Simulation summary

Rb2SiBrCl5 [I4mm] by r2SCAN+rVV10 => m_e* (∥ ab) 0.57 mₑ, c-axis electron effective mass 0.49 mₑ
Cs₂RbK₃H₆ [C2/m] by r2SCAN+rVV10 => electron effective mass along b 0.46 mₑ, m_e* at 23° from [101] 0.56 mₑ, m_e* at 18° from [101̄] 0.80 mₑ
methylammonium hexafluorosilicate [C2/c] by r2SCAN+rVV10 => m_e* at 4° from [101] 0.70 mₑ, electron effective mass along b 1.1 mₑ, electron effective mass along [101̄] 1.5 mₑ
Rb₄B₉Se₉ [P1̄] by r²SCAN => m_e* at 18° from [110] 0.97 mₑ, m_e* at 6° from [101] 1.2 mₑ, electron effective mass along [11̄1̄] 2.4 mₑ
Sr₂HoMoO₆ [P2₁/c] by r2SCAN+U => electron effective mass along b 0.70 mₑ, electron effective mass along a 0.91 mₑ
CoPO₄·H₂O [C2/c] by r2SCAN+U => m_e* at 10° from a 9.7 mₑ, electron effective mass along b 19 mₑ
CsNaSnF₆ [P312] by r²SCAN => m_e* (∥ ab) 0.72 mₑ, c-axis electron effective mass 0.77 mₑ
Tl₃ZnCl₅ [I4/mcm] by r2SCAN+rVV10 => m_e* (∥ ab) 0.58 mₑ, c-axis electron effective mass 1.6 mₑ
C₅H₄O₄N₂ [P2₁] by r2SCAN+rVV10 => m_e* at 2° from a 3.1 mₑ, electron effective mass along b 5.1 mₑ, electron effective mass at 2° from c* 29 mₑ
Sr₄Hf₃O₁₀ [I4/mmm] by r²SCAN => m_e* (∥ ab) 0.36 mₑ, c-axis electron effective mass 24 mₑ
MnO2 [Pbcn] by r2SCAN+U => electron effective mass along b 0.83 mₑ, electron effective mass along a 0.85 mₑ, c-axis electron effective mass 2.4 mₑ
CsClF₆ [R3̄m] by r²SCAN => m_e* (∥ ab) 2.2 mₑ, c-axis electron effective mass 36 mₑ
CaTi(BO₃)₂ [R3̄] by r²SCAN => m_e* (∥ ab) 5.5 mₑ, c-axis electron effective mass 19 mₑ
DyYN₂ [P4/mmm] by r²SCAN => m_e* (∥ ab) 0.20 mₑ, c-axis electron effective mass 0.21 mₑ
TlGaCr2O8 [P-3m1] by r²SCAN => m_e* (∥ ab) 5.0 mₑ, c-axis electron effective mass 5.3 mₑ
ordered SrI₁.₅Cl₀.₅ [C2/m] by r2SCAN+rVV10 => electron effective mass along b 0.78 mₑ, conduction-band effective mass at 3° from the c axis 1.2 mₑ, effective mass of conduction electrons along a direction inclined 3° to the reciprocal lattice vector a* 3.2 mₑ
RbNaFe₂Cl₈ [C2/m] by r2SCAN+U+rVV10 => effective mass of conduction electrons along a direction inclined 14° to the reciprocal lattice vector a* 47 mₑ
Ba4SrS5 [Immm] by r2SCAN+rVV10 => electron effective mass along a 0.43 mₑ, electron effective mass along b 0.47 mₑ, c-axis electron effective mass 0.47 mₑ
C₈N₂F₄ [P2₁2₁2₁] by r2SCAN+rVV10 => electron effective mass along a 1.6 mₑ, electron effective mass along b 21 mₑ, c-axis electron effective mass 36 mₑ
Pb3TeO6 [R-3] by r²SCAN => m_e* (∥ ab) 0.84 mₑ, c-axis electron effective mass 1.8 mₑ
Tl2ThSe3 [C2/m] by r2SCAN+rVV10 => electron effective mass along b 0.54 mₑ, m_e* at 6° from [101] 0.62 mₑ, m_e* at 8° from [101̄] 2.1 mₑ
CaCu₃O₄ [Cmmm] by r²SCAN => electron effective mass along a 0.66 mₑ, electron effective mass along b 1.1 mₑ, c-axis electron effective mass 21 mₑ
Ba₇H₁₂At₂ [P6̄] by r²SCAN => m_e* (∥ ab) 2.3 mₑ, c-axis electron effective mass 1.0 mₑ
matlockite-type barium fluoride chloride [P4/nmm] by r²SCAN => m_e* (∥ ab) 0.47 mₑ, c-axis electron effective mass 0.93 mₑ